Computed values

Calculations on Sr3Sn4Sb (I4/mcm) with DFT (r2SCAN) yield an interband contribution to ε$_{2}$ at 0.5 eV of 22, an interband contribution to ε$_{2}$ at 0.75 eV of 12, an interband contribution to ε$_{2}$ at 1 eV of 19, an interband contribution to ε$_{2}$ at 1.25 eV of 28, an interband contribution to ε$_{2}$ at 1.5 eV of 26 and an interband contribution to ε$_{2}$ at 2 eV of 20.

With r²SCAN+rVV10, we obtain for hexagonal As$_{3}$TeY$_{4}$ (P6$_{3}$/mmc) an interband contribution to ε$_{2}$ at 3 eV of 10 and an interband contribution to ε$_{2}$ at 5 eV of 9.4.

With DFT (r2SCAN), we obtain for orthorhombic Ag$_{6}$LaSn$_{6}$ (Immm) an interband contribution to ε$_{2}$ at 3 eV of 14 and an interband contribution to ε$_{2}$ at 5 eV of 4.3.

Calculations on VFePd2 (P4/mmm) with DFT (r2SCAN) yield an interband contribution to ε$_{2}$ at 0.5 eV of 39, an interband contribution to ε$_{2}$ at 0.75 eV of 47, an interband contribution to ε$_{2}$ at 1 eV of 41, an interband contribution to ε$_{2}$ at 1.25 eV of 39, an interband contribution to ε$_{2}$ at 1.5 eV of 44 and an interband contribution to ε$_{2}$ at 2 eV of 38.

Calculations on tetragonal AcOs$_{2}$Si$_{2}$ (I4/mmm) with DFT (r2SCAN) yield an interband contribution to ε$_{2}$ at 3 eV of 10 and an interband contribution to ε$_{2}$ at 5 eV of 9.8.

With DFT (r2SCAN), we obtain for tetragonal AgNiTe (P4/nmm) an interband contribution to ε$_{2}$ at 0.5 eV of 37, an interband contribution to ε$_{2}$ at 0.75 eV of 21, an interband contribution to ε$_{2}$ at 1 eV of 8.5, an interband contribution to ε$_{2}$ at 1.25 eV of 4.3, an interband contribution to ε$_{2}$ at 1.5 eV of 5.1 and an interband contribution to ε$_{2}$ at 2 eV of 7.3.

Calculations on tetragonal HfRhScZn (P4mm) with DFT (r2SCAN) yield an interband contribution to ε$_{2}$ at 0.5 eV of 24, an interband contribution to ε$_{2}$ at 0.75 eV of 17, an interband contribution to ε$_{2}$ at 1 eV of 21, an interband contribution to ε$_{2}$ at 1.25 eV of 31, an interband contribution to ε$_{2}$ at 1.5 eV of 22 and an interband contribution to ε$_{2}$ at 2 eV of 20.

Calculations on hexagonal CuMgSn (P6$_{3}$mc) with DFT (r2SCAN) yield an interband contribution to ε$_{2}$ at 3 eV of 15 and an interband contribution to ε$_{2}$ at 5 eV of 4.8.